Simulation summary

- interstitial H near the interfaces of the HfO2/SiO2/Si(110) structure, 0.6 Å into the Si from interface 1, the upper (110) face of Si against SiO2, bonded to 1 Si at charge +1, bonded to 1 Si at charge -1, Fermi level at the VBM of Si, against H2 molecules: HSE (remark: one site in one model; its depth differs with its charge; not checked against measurements) formation energy of the -1 charge state 2.10 eV